Simulation summary

With r2SCAN+rVV10, we obtain for monoclinic BiSmNa₂Se₄ (P2/m) a heat of formation of -1.42 eV/atom.
With r²SCAN, we obtain for tetragonal AgPt₅Ni₄ (P4/mmm) an average partial charge on nickel by Bader partitioning of 0.45 e, an average partial charge on platinum by Bader partitioning of -0.41 e and an average partial charge on silver by Bader partitioning of 0.22 e.
With r²SCAN, we obtain for orthorhombic Al₉Co₃Y₂ (Cmcm) a minimum Co–Al interatomic distance of 2.46 Å and a minimum Y–Al interatomic distance of 2.95 Å.
With r²SCAN, we obtain for monoclinic FrAsBrF₃ (C2/m) a me*[010] of 1.5 m_0, a me* at 6° from the ab-plane normal of 2.3 m_0 and a me* at 6° from a of 6.2 m_0.
With r²SCAN, we obtain for tetragonal SnGa₃Ag₄Ba₂ (P4̄m2) a heat of formation of -0.32 eV/atom.
With r²SCAN, we obtain for triclinic AgTl₂LiF₈ (P1̄) an average volume per atom of 13.8 A^3/atom.
Calculations on Sc3RuAu2 (P4/mmm) with r²SCAN yield an average volume per atom of 18.3 A^3/atom.
Calculations on tetragonal Ba₂SbAs₂ (P4/mbm) with r2SCAN+rVV10 yield an average Bader volume per Ba atom of 27.4 Å3, an average Bader volume per Sb atom of 39.2 Å3 and an average Bader volume per As atom of 29.8 Å3.